DFT results

| Formula | Case | Functional | Remark | Energy of the same dissociation from the separated reactants to its lowest product found, which may be bonded otherwise than in the equation [eV] |
|---|---|---|---|---|
| bare amorphous Al2O3 | etch step *AlBr + HBr(g) → *AlBr-Br + H (on 1 Br) (HBr splitting its H-Br bond; once the site has reacted with 1 HBr), at a site with one Al that starts bonded to O at 1.71, O at 1.79, O at 1.82 and Br at 2.27 Å, 1.11 nm² cell | HSE06-D3(BJ)//r2SCAN+rVV10 | not checked against measurements; one patch of a glass that a learned potential made; other bonds change too | -0.42 |